First-principles data

the RPA on the volume (on PBEsol's orbitals) predicts that Na2S4O6·2H2O in C2 has a V0 (RPA) of 13.35 Å^3/atom.
r2SCAN+rVV10 predicts that PdSnY2 in Fm-3m has a shear modulus of elasticity of 24 GPa and a Young's modulus of elasticity of 65 GPa.
r2SCAN+rVV10 predicts that BaCuTeF in P4/nmm has a formation enthalpy of -2.16 eV/atom.
r2SCAN predicts that AlN8Ta7 in Fm-3m has a B0 of 338 GPa.